Simulation summary

| crystal | space group | case | theory | position of the highest filled 4f level by r2SCAN+U [eV] | position of the lowest empty 4f level by r2SCAN+U [eV] |
|---|---|---|---|---|---|
| NaGdSiSe4 | Pnma | U: 5, valence: 3 | r²SCAN+U, with Gd³⁺ and U = 5 eV | -7.7 | 4.3 |
| cesium europium zinc oxide (CsEuZnO₃) | Cmcm | U: 5, valence: 3 | r²SCAN+U, with Eu³⁺ and U = 5 eV | -3.6 | 2.2 |